[DFT-PBEsol] C2SiZr in P3m1, trigonal: electron effective mass m* = 0.54 m0
[DFT-PBE] O6PbSr2Ti in I4/m, tetragonal: electron effective mass m* = 0.39 m0